Calculated properties

According to DFT-PBEsol, CsNaCd₂Sb₂ [P3̄m1] has a bulk elastic modulus of 26 GPa.